DFT results

[DFT-r2SCAN] ZrTcZn4 (space group F-43m): volume = 14.6 A^3/atom
[r2SCAN+rVV10] YAl₃Se₆ (space group P1, No. 1): volume = 26.2 A^3/atom
[DFT-r2SCAN] HfMnZn2 (space group R3m): volume = 15.8 A^3/atom
[r2SCAN+U] BaFe2TiO6 (space group R3m): volume = 12.0 A^3/atom